Simulation summary

ZrSiO4 in I41/amd, Y on Zr's site, charge 0, spin 1/2, about C1 symmetry, nucleus: Si with 4 O at 1.60 to 1.66 Å, 1.66 Å from the atom with the most spin; PBEsol on HSE06 geometries (remark: the defect's images may have set the spin's place); net spin within the atom's Voronoi cell: -0.005 electrons
AuAl2 in Fm-3m, interstitial Ar, most stable site, Ar taken from Ar gas; r2SCAN+rVV10 on rescaled r2SCAN geometries (remark: not checked against measurements); E_sol (no ZPE): 6.29 eV; energy of solution corrected for zero-point vibrations using r2SCAN frequencies: 6.32 eV
reaction Sc(N(CH3)2)2* + H* → Sc(N(CH3)2)* + HN(CH3)2* on Sc/Si-terminated ScSi(010) (axes c < a < b); RPBE//rev-vdW-DF2 (remark: this method puts whole depositions too far uphill); reaction energy at infinite separation of the adsorbed species: 1.05 eV
2H-MoSe2 (space group P63/mmc) with Mn replacing 4.17% of the Mo atoms (6.7×10²⁰ cm⁻³), bulk layered, fixed cell of the undoped crystal (r2SCAN+rVV10), periodic neutral dopants, C2v site, SOC excluded; LAK on r2SCAN+rVV10 geometries (remark: not checked against measurements; another form is close in energy, and other methods may prefer it); change in CBM energy due to doping, with the host atom cores as reference: 0.016 eV; CBM spectral weight: 70 %; fraction of the conduction band edge state on manganese: 0.6 %; difference in conduction band edge energy between spin channels (minority minus majority): -0.070 eV
encounter complex for gas-phase conversion of TiHF3 and AlH3 into TiH2F2 and AlH2F by ligand exchange, S = 0; PW6B95-D3(BJ)//ωB97X-D3(BJ) (remark: not checked against measurements); relative enthalpy at 298 K (vs. separated reactants): -96.6 kJ/mol
amorphous oxide of Ga and Zn in the atomic ratio 1:2, nearest metal to an H on metal at interstitial H (charge -1); LAK ΔSCF on r2SCAN geometries (remark: not checked against measurements; a learned potential made the glass; without the cell's charged background, about 0.2 eV higher per unit of positive charge; some sites include a lasting rearrangement of the glass; most sites probably have a lower form); mean Ga 2p core-level binding-energy shift over 7 Ga sites (relative to the Ga mean in the defect-free film): -0.12 eV; minimum Ga 2p core-level shift (CLS) across 7 Ga sites, referenced to the mean Ga binding energy in the defect-free film: -0.51 eV; E_b(Ga 2p, highest of 7 Ga sites) − E_b(Ga 2p, defect-free film mean): 0.18 eV; mean Zn 2p core-level binding-energy shift over 22 Zn sites (relative to the Zn mean in the defect-free film): -0.03 eV; minimum Zn 2p core-level shift (CLS) across 22 Zn sites, referenced to the mean Zn binding energy in the defect-free film: -0.46 eV; E_b(Zn 2p, highest of 22 Zn sites) − E_b(Zn 2p, defect-free film mean): 0.51 eV
zinc-blende GaAs in F-43m, O on As's site next to Si on Ga's site, charge +2, Cs symmetry, atom: the defect's Si, with 1 O and 3 As as neighbours; DFT (r2SCAN); highest single-atom vibrational wavenumber with all other atoms frozen: 555 cm-1; Einstein wavenumber along the intermediate principal axis (all other atoms fixed): 359 cm-1; ν̃_E (softest axis, all other atoms fixed): 326 cm-1
ferroelectric lithium metatantalate, manganese on the tantalum site; hybrid DFT (HSE06) (remark: a less sure level; less sure for a partly filled d or f shell; the host's gap is unsure; this method missed its lab check); E(-1/-2) - E_VBM: 2.87 eV; E_CBM - E(-1/-2): 2.55 eV; E(-2/-3) - E_VBM: 3.53 eV; E_CBM - E(-2/-3): 1.90 eV
clean surface of Al2O3 in the amorphous phase, Si atom (bonded to 3 C and Cl) of intact adsorbed SiMe3Cl, θ = 0.90 nm⁻²; PBEsol ΔSCF on r2SCAN+rVV10 geometries (remark: not checked against measurements; one small patch, and a learned potential made the glass; at best metastable, as a reacted form is lower); Si 2p3/2 binding energy minus that of Si bonded to 3 C and one Cl in Si(CH3)3Cl gas: 0.48 eV
cubic Y2O3 in Ia-3, F on O's site next to Si on Y's site, charge 0, C1 symmetry, atom: the defect's Si, with 3 O and 3 Y as neighbours; DFT (r2SCAN); highest single-atom vibrational wavenumber with all other atoms frozen: 545 cm-1; Einstein wavenumber along the intermediate principal axis (all other atoms fixed): 524 cm-1; ν̃_E (softest axis, all other atoms fixed): 462 cm-1
the aqueous cleavage of the Sn-O bond of Sn(OH)2F-OSn(OH)3 (a cluster model of SnO2) by H3PO4, 3 further explicit waters, etchant at 1 mol/L, a path on which the metal first binds the new group; LC-ωPBE-D3(BJ)/SMD//B3LYP-D4 (remark: this method missed its lab check; no saddle was found, so a constrained structure stands in for it; includes the metal's uptake of water; the metal may hold too few waters; forms with a further bridge, which can be much lower, were left out); Gibbs energy of the Sn–O cleavage/H-transfer transition state TS2 at 25 °C relative to the reactants at infinite separation: -77.7 kJ/mol
Si3Ge (P-4m2) with V on 2.08% of the Si sites (7.5×10²⁰ cm⁻³), ordered alloy, periodic array of neutral dopants, site beside 2 Si and 2 Ge, at the undoped r2SCAN lattice, site symmetry mm2, no spin-orbit coupling; DFT (r2SCAN) (remark: not checked against measurements; another form is close in energy, and other methods may prefer it); energy of the conduction valley at 0.33 of the way from Γ to Z relative to the band edge in the undoped host: 0.189 eV